Computed values

A surface O atom (bonded to 2 Ga, and to Si of the adsorbate; level with the adsorbate-free surface's top heavy atom; one of 2 alike) beside reacted SiH2Cl2 (split into SiH2 (on O) and 2 × Cl (on Ga)) on bare (010)-oriented β-Ga₂O₃ surface (surface concentration Γ = 0.73 nm⁻²) was studied in r2SCAN+rVV10 (remark: the surface is metastable, as it has a lower form; other products may be lower), where its shortest bond length O-Ga equals 1.97 Å, its longest bond length O-Ga equals 1.99 Å and its bond length O-Si (to the adsorbate) equals 1.66 Å.